Simulation summary

DFT (r2SCAN) run on O vacancy with added NH near the interface of amorphous HfO₂ on amorphous InGa₃Zn₂O₈, distance from interface 1 into the amorphous InGa₃Zn₂O₈: 0.7 Å (remark: one site in one model; shallow levels aren't counted; the passivant doesn't stay bonded at the defect; includes a wider rearrangement of the stack) finished: stable charge with the Fermi level at the VBM of amorphous InGa3Zn2O8 = 4 e, stable charge with the Fermi level at the CBM of amorphous InGa3Zn2O8 = 0.00 e
TASK run on oxygen vacancy with incorporated nitrogen near the interface between amorphous Al₂O₃ and the amorphous InGa₃Zn₂O₈ beneath it, distance from interface 2 into the amorphous Al₂O₃: 0.4 Å (remark: one site in one model; shallow levels aren't counted; includes a wider rearrangement of the stack) finished: stable charge with the Fermi level at the VBM of amorphous InGa3Zn2O8 = 4 e, stable charge with the Fermi level at the CBM of amorphous InGa3Zn2O8 = -1 e